compound, space group, case, functional, result
K3Na2LiSb2, P63/mmc, -, r2SCAN+rVV10, ΔH_f -0.52 eV atom⁻¹
Ba₂IZn₂, R-3m, -, r2SCAN+rVV10, ΔH_f -0.83 eV atom⁻¹
LaZn2P2, P-3m1, -, r2SCAN+rVV10, ΔH_f -0.85 eV atom⁻¹
K2BrCl5, P21/c, -, r²SCAN, r2SCAN-calculated ε_inf 3.04
H₂NiTa₂, I4cm, without spin polarization, r²SCAN, mean atomic volume 10.1 Å³ per atom
Ir₃Li₃NiSi, R-3m, -, r²SCAN, ΔH_f -0.24 eV atom⁻¹
ThBeB, P-6m2, -, GGA-PBE, ρ 9.09 g/cm³; energy relative to competing phases 113 meV atom⁻¹; E_coh 5.62 eV atom⁻¹; total DOS at the Fermi energy 0.77 per eV per atom
sodium iron arsenide, P4/nmm, -, r²SCAN, largest principal effective mass of holes 13.14 mₑ; energy separation between the highest and second-highest valence bands at the VBM k-point 0.83 eV; minimum interband spacing to the next-higher band over near-edge electron states 0.07 eV; smallest energy separation to the next band among states near the valence band maximum 0.65 eV